harmonic transition-state theory on r2SCAN+rVV10//rev-vdW-DF2 predicts that *RhCl3 → *RhCl2 + *Cl on NH*-precovered Rh(111), 7.9 NH* nm⁻² (1.01 nm² of surface per periodic cell) (remark: the same calculation in rev-vdW-DF2 missed its lab check on clean surfaces' barriers; the layer rearranges into a higher form than its reference, and a lower one may exist; the slab's lower magnetic state isn't used; may be too fast, as any rise to the separated fragments isn't counted) has a log10 kf(200 °C) in s⁻¹ of 9.2, a log10 kf(300 °C) in s⁻¹ of 9.8, a log10 kf(400 °C) in s⁻¹ of 10.3 and a common logarithm of the reaction probability per surface collision from the gas phase at 300 °C, layer blocking not included of 0.0.

DD-PBE0 on HSE06 geometries gives S on N's site next to Zr on Al's site in wurtzite AlN (P63mc) (charge 0, spin 1, about C3v symmetry, nucleus: N with 3 Al at 1.83 to 1.87 Å and 1 Zr at 2.12 Å, 2.12 Å from the atom with the most spin, mean of 3 alike) an isotropic part of the nitrogen-14 hyperfine tensor of -1.13 MHz, a ¹⁴N dipolar HFCC A_dip (A∥ = A_iso + 2A_dip) of 1.21 MHz, a ¹⁴N nuclear quadrupole coupling constant of -0.97 MHz and an atomic spin population (Voronoi partitioning) of 0.066 electrons.

DFT (r2SCAN) predicts that C on Si's site near the interface of nitrided SiO2 on the polar faces of 4H-SiC (1.1 Å into the 4H-SiC from interface 2, the C face, (000-1), of 4H-SiC against nitrided SiO2, at a site bonded to 2 C + 2 N, Fermi level at the VBM of 4H-SiC, against graphite and Si) (remark: one site in one model; includes a wider rearrangement of the stack; its rebonding leaves an atom further out short of a bond; not checked against measurements) has an E_f (q = +1) of 4.38 eV.

hybrid DFT (HSE06) gives substitutional F on the O site adjacent to substitutional Si on the La site in hexagonal La2O3 (P-3m1) (charge +1, spin 1/2, on the O site with 6 La at a mean 2.73 Å, about C1 symmetry, nucleus: La with 6 O at 2.33 to 2.83 Å and 1 F at 2.73 Å, with the most spin) (remark: hardly checked against measurements for such a metal; this charge is never the stable one; the cell is far too small for this state; the orbital term is left out, and may be large; the isotropic part lacks core polarization) an isotropic hyperfine constant a_iso of ¹³⁹La of 65.9 MHz and an anisotropic ¹³⁹La hyperfine coupling constant b (A∥ = a + 2b) of 11.8 MHz.

DFT (r2SCAN) predicts that vacancy-mediated migration of Be in TiB2 (P6/mmm) (substitutional on the Ti site, paired with a Ti vacancy, chemical potentials limited by the elemental phases or spontaneous vacancy formation, competing compounds neglected) (remark: this method missed its lab check; may not be converged with the cell's size; diffusion in real samples may be far faster) has an activation energy of diffusion with equilibrium vacancies, Ti-rich of 9.98 eV and an activation energy of diffusion with equilibrium vacancies, B-rich of 6.61 eV.

DD-PBE0 on HSE06 geometries predicts that Al on B's site next to O on N's site in h-BN (P63/mmc) (at the measured lattice, charge 0, spin 1/2, about Cs symmetry, nucleus: B with 3 N at 1.44 to 1.45 Å, 2.56 Å from the atom with the most spin, mean of 2 alike) has an isotropic ¹¹B hyperfine coupling constant of -0.63 MHz, a dipolar hyperfine coupling T of ¹¹B (A∥ = a_iso + 2T) of -1.18 MHz, a nuclear quadrupole coupling constant of ¹¹B of 3.66 MHz and an atomic spin population (Voronoi partitioning) of 0.021 electrons.

LAK on r2SCAN geometries gives an O atom (bonded to 4 In; 2.63 Å from the defect) at an O vacancy (charge +2; the missing O was bonded to 3 In and 1 Zn; nearest metals In at 2.2 Å, In at 2.3 Å, Zn at 2.7 Å, In at 2.7 Å and In at 3.4 Å) in indium zinc oxide (amorphous, 5 In per 1 Zn) (remark: such values missed their lab check; a learned potential made the glass) a C_Q(¹⁷O) of -1.94 MHz.

HSE06 on r2SCAN geometries predicts that a Zn atom (bonded to 4 O; 3.80 Å from the defect) at interstitial H (charge -1; as a hydroxyl; nearest metals Zn at 2.2 Å, Zn at 2.4 Å, Ga at 2.4 Å, Zn at 2.7 Å and Zn at 2.8 Å) in amorphous mixed oxide of indium, gallium and zinc in the atomic proportions 1:3:6 (remark: such values missed their lab check; a learned potential made the glass; metals trap two of the electrons, and in HSE06 such forms are almost never as stable as charge +1; includes a lasting rearrangement of the glass) has a zinc-67 quadrupolar coupling C_Q of 27.3 MHz.

r2SCAN ΔSCF on r2SCAN+rVV10 geometries gives a Cl atom (bonded to Ta, and to Mg of the surface; one of 4 alike) of intact adsorbed TaCl5 on bare MgO(100) (coverage 0.71 per nm²) (remark: its lab check passed, but had no case like this; a bond of the surface opens) a Cl 2p3/2 binding energy (referenced to the vacuum level of the adsorbate-free surface, calibrated to one measured line) of 203.62 eV.

rev-vdW-DF2//r2SCAN+rVV10 predicts that the reaction MoO2Cl2 → MoO2Cl* + Cl* (dissociative adsorption) on unpassivated Ge(100) p(2×2) surface with buckled dimers (cell cross-section 1.28 nm² parallel to the surface) (remark: r2SCAN+rVV10 missed its lab check on barriers; its electronic state is in doubt) has a reverse activation energy of 0.49 eV.

r2SCAN on r2SCAN+rVV10 geometries gives a C atom (in a molecule with no bond to the surface; bonded to H and 2 N; C-N 1.32 to 1.34 Å) of intact adsorbed 1,2,4-triazole on trimethylsilylated α-cristobalite SiO2(101) (2.4 OSiMe3/nm², 2.4 OH/nm²) (surface coverage 0.61 nm⁻²) (remark: one of several forms of this termination) a ground-state QTAIM charge of C of 1.14 e, a Bader atomic charge q(C) in the core-hole final state, hole charge counted of -0.19 e and a Bader electrons gained by the adsorbate upon core-hole creation (overestimates the charge transfer) of 0.10.

HISS + one-dimensional multiphonon theory with HSE06 coupling gives a C substitutional adjacent to a Cl interstitial defect in Si (M_tot = 0 μ_B at q = +1, M_tot = 1 μ_B at q = 0) (remark: from an extrapolated curve; near or past the s-wave limit, so it only shows fast capture; such values missed their lab check badly, and real capture can be far faster) an electron capture cross-section σn at 300 K via direct multiphonon emission, defect charge q = +1 before capture of 9.7e-13 cm².

RPBE on r2SCAN geometries gives vacancy-mediated migration of Au in NiSi2 (Fm-3m) (on the Si sublattice, in a pair with one Si vacancy) (remark: not checked against measurements) an Eb(solute–vacancy), with Eb > 0 for attraction of -0.24 eV.

rev-vdW-DF2 predicts that gaseous Li2(hmds)2(C5H10O)2 (C5H10O has SMILES C1CCOCC1) (from the solid, SG P21/c, 4 formula units in the primitive cell) has a permanent electric dipole moment (μ) of 0.01 D, a mean Li-O bond length of 1.931 Å, a mean Li···Li distance of bridged pairs of 2.409 Å and a mean Li-N bond length of 2.014 Å.

optB88-vdW//rev-vdW-DF2 predicts that Al(C2H5) surface species on a NiAl(100) slab with aluminum termination (remark: the same calculation in rev-vdW-DF2 missed its lab check) has a formation energy, ΔE_form, using solid Al, CH4 gas and H2 gas as references of 0.03 eV.

TASK gives a Ge vacancy near the SiO2/Si0.5Ge0.5(001) interface (Si0.5Ge0.5 strained to Si) (Si0.5Ge0.5 side of interface 2, d = 3.3 Å, NN = 2 Ge + 2 Si) (remark: one site in one model; one charge is only metastable; a nearby site is lower; a lower state of another sort isn't counted; not converged with the cell's size; the same calculation in HSE06 missed its lab check) an Et − Ev (0/-1), Si0.5Ge0.5 of -0.11 eV.

DFT (PBEsol) predicts that layered hexagonal (held flat) AlN with Mg on 16.7% of the cation sites and Hf on 16.7% of the cation sites (clamped to the wurtzite phase's (0001) plane at -2% biaxial strain, one quasi-random Al32Mg8Hf8N48 cell) (remark: not checked against measurements) has a lattice parameter a of 3.179 Å and a c lattice parameter of 4.609 Å.

DFT (r2SCAN) predicts that an O atom (bonded to 1 Ga and 3 Zn; 2.74 Å from the defect) at an O vacancy holding one H (charge +1; as H on metal; the missing O was bonded to 4 Zn; nearest metals Zn at 1.9 Å, Zn at 2.0 Å, Zn at 2.0 Å, Zn at 2.4 Å and Zn at 3.1 Å) in gallium zinc oxide (amorphous, 1 Ga per 5 Zn) (remark: such values missed their lab check; a learned potential made the glass; the sign means little, as η is near 1) has a C_Q(¹⁷O) of -2.16 MHz and an electric field gradient asymmetry parameter of 0.97.

HSE06 on r2SCAN geometries gives an O atom (bonded to 3 In and 1 Zn at 2.08 to 2.24 Å) in amorphous mixed oxide of indium, gallium and zinc in the atomic proportions 3:2:1 (defect-free, melt-quenched sample 4) (remark: such values missed their lab check; a learned potential made the glass) a C_Q(¹⁷O) of 3.54 MHz.

PBEsol ΔSCF on HSE06 geometries gives a Si atom (bonded to 4 Si at 2.34 to 2.60 Å; 2.1 Å from the defect's centre; 7.7 Å into the Si0.5Ge0.5 from the other interface) at a Ge vacancy (charge -2; 7.8 Å into the Si0.5Ge0.5 from the interface) in a stack of pseudomorphic Si0.5Ge0.5 on Si(001) (remark: atoms' shifts narrowly missed their lab check; one small model of the interface; the frozen core made Si's shifts 12% too large in test molecules) a Si 2p core-level shift relative to the same atom in the defect-free structure of -0.59 eV, an initial-state contribution to the Si 2p core-level shift relative to the same atom without the defect of -0.43 eV and a final-state component of the Si 2p CLS vs. the same atom in the defect-free cell of -0.16 eV.

HISS gives H-decorated O vacancy near the interface of amorphous Al2O3 on amorphous SiO2 (a-Al2O3 side of interface 2, d = 1.2 Å) (remark: one site in one model; a metastable level in HSE06; the passivant doesn't stay bonded at the defect; includes a wider rearrangement of the stack; an unsure charge correction; the same calculation in HSE06 missed its lab check) a (+3/+2) charge transition level above the VBM of amorphous Al2O3 of 3.84 eV.

RPBE predicts that a single Ni adatom on Ir(111) under 3% of biaxial compression (remark: the same calculation in r2SCAN+rVV10 missed its lab check on metal adatoms) has an atomic adsorption energy with respect to the isolated atom (negative means binding) of -3.471 eV.

RPBE//rev-vdW-DF2 predicts that the reaction SiH3N(CH3)2* → N(CH3)2* + SiH3* on Si-terminated PtSi(011) (axes b < a < c) precovered with 3.8 N(CH3)2 per nm² (1.58 nm² cell) (remark: the reactant is unbound in this method, so this means little) has an activation barrier relative to the adsorbed reactant of 0.32 eV.

PBEsol on HSE06 geometries gives substitutional Hf on the Al site adjacent to an Al vacancy in α-Al2O3 (R-3c) (charge -3, spin 1/2, about C1 symmetry, nucleus: Hf with 6 O at 1.91 to 2.26 Å, part of the defect and with the most spin) an atomic spin population (Voronoi partitioning) of 0.591 electrons.

r2SCAN+rVV10 gives Cu adatom defect on a suspended 1T-SnS2 monolayer (remark: the adatom has sunk in, nearly as a split interstitial; such values missed their lab check) a (+/0) CTL above the VBM of 1.22 eV, a (+/0) CTL below the CBM of 0.74 eV and a position of the +1/0 defect transition level relative to E_vac of -5.90 eV.

harmonic transition-state theory on r2SCAN+rVV10//rev-vdW-DF2 predicts that the HfSi(210) surface reaction SiI2CH3* → SiICH3* + I* (Si-terminated slab, cell edges b < c < a) (remark: the same calculation in rev-vdW-DF2 missed its lab check on barriers) has a log10 kf(200 °C) in s⁻¹ of 12.1, a log10 kf(300 °C) in s⁻¹ of 12.2, a log10 kf(400 °C) in s⁻¹ of 12.3 and a log10(k_rev/s⁻¹) at 300 °C, per site at unit coverages of 10.7.

PBE0-D3(BJ)/SMD//B3LYP-D4 with no outer waters predicts that the reaction [Hf(OH)2(H2O)6]²⁺ + C2H5NO2 ⇌ [Hf(C2H4NO2)(OH)(H2O)4]²⁺ + 3 H2O in aqueous solution (ligand, in any protonation state: acetohydroxamate) (remark: not checked against measurements, and ωB97M-V/SMD's mean absolute error on binding constants is 9.3 log units) has a logarithm of the equilibrium constant (log_10 K) at 25 °C of 13.6.

PBEsol on rescaled r2SCAN geometries predicts that a B interstitial defect in Ta (P4_2/mnm) (lowest-energy site, B coordinated by 7 Ta, relative to α-rhombohedral B) (remark: the same calculation in r2SCAN missed its lab check on heats of solution) has a solution energy without ZPE correction of -0.36 eV.

PBE0-D3(BJ)//ωB97X-D3(BJ) gives the gas-phase dissociation Ru(NH2)(hfac)(CO)2 → Ru(NH2)(hfac)(CO) + CO (hfac: hexafluoroacetylacetonato) (remark: not checked against measurements; a ground state's spin is unsure) a 0 K bond dissociation energy of 1.58 eV.

r2SCAN molecular dynamics gives one impact of a neutral 50 eV Ne atom on HfO2(-111) (monoclinic, fluorinated, 18.3 F/nm²) (normal incidence, aimed 0.1 Å from the highest Hf atom, on a line passing 0.54 Å from an F 1.8 Å above the top and 0.10 Å from an Hf at the top, slab at 0 K, depths below the host's highest atom, negative above it) (remark: one trajectory, not a mean) a projectile kinetic energy Ek at time 26 fs of 12.53 eV, a projectile kinetic energy Ek at time 46.9 fs of 10.10 eV, a projectile kinetic energy Ek at time 66.9 fs of 10.00 eV, a projectile kinetic energy Ek at time 80.2 fs of 10.01 eV and a projectile kinetic energy Ek at time 100 fs of 10.15 eV.

DFT (r2SCAN) predicts that an O atom (bonded to 2 In and 2 Zn; to 2 In and 3 Zn without the defect; 3.54 Å from the defect) at interstitial H (charge +1; as a hydroxyl; nearest metals In at 2.4 Å, Zn at 2.5 Å, Zn at 2.6 Å, In at 2.6 Å and In at 2.6 Å) in amorphous mixed oxide of indium, gallium and zinc in the atomic proportions 3:1:1 (remark: not checked against measurements; a learned potential made the glass; without the cell's charged background, about 0.2 eV higher per unit of positive charge; with the core hole its sign may differ) has an initial-state O 1s binding energy relative to the average for oxygen in the defect-free film of -0.21 eV and an initial-state O 1s core-level shift (CLS) from the same atom's binding energy in the pristine structure of 0.27 eV.

ωB97X-D3(BJ) predicts that gaseous BCl2SCH3 has a net dipole moment of 2.26 D.